First-principles data

At the DFT-HSE06 level, the (100) surface of Rb2CdSnTe4 [I-42m] (13.1 Å film) shows a mean nearest-neighbour (NN) spacing of 3.022 Å, a film thickness t from the outermost nuclear positions of 12.02 Å and a shortest interatomic distance of 2.756 Å.